Simulation summary

At the DFT-r2SCAN level, rubidium lithium scandium antimonide (Rb2LiScSb2) (Pccm, #49) shows a density of 3.71 g/cm³, an energy above competing phases of -52 meV/atom and a cohesive energy of 2.89 eV/atom. At the DFT-PBE level, Mn2Hf3Ta2O13 (Cm) shows a density of 7.25 g/cm³, an energy above competing phases of 66 meV/atom and a cohesive energy of 6.97 eV/atom. At the r2SCAN+rVV10 level, FePS4 (C2/m, #12) shows a net moment of 0.00 μB/atom. According to rev-vdW-DF2, RuWN2 (R3m) has a density of 12.78 g/cm³, an energy above competing phases of 435 meV/atom and a states at Fermi level of 0.77 per eV per atom.